hybrid DFT (HSE06) run on free-standing GaSe monolayer with an Ni adatom (remark: the same atoms are lower as another defect; such sites, shapes and spins missed their lab check) finished: d(Ni–Ga) to the nearest neighbour at q = -2 = 2.27 Å, Ni Bader charge, charge state -2 = 0.02 e